compound	system	theory	remark	FS energy vs. lone neutral passivated center and H2(g) [eV]
Si DB with Si_2O backbonding near the HfO2/Si(001) interface	0.4 Å into the Si from interface 1, the upper (001) face of Si against HfO2, total charge 0, reaction: Si-H + H′2 → Si-H′ + HH′	HSE	one path at one site in one model; the products have a lower arrangement; this method missed its lab check	0.40